zinc-blende GaAs (F-43m), Si on As's site next to Si on As's site, charge -1, spin 1/2, about C2v symmetry, nucleus: As with 4 Ga at 2.45 to 2.49 Å, 4.01 Å from the atom with the most spin, mean of 2 alike
functional: r2SCAN on HSE06 geometries
remark: probably depends on the cell's size
quadrupole coupling constant e²qQ/h of ⁷⁵As: 13.8 MHz
net spin within the atom's Voronoi cell: 0.045 electrons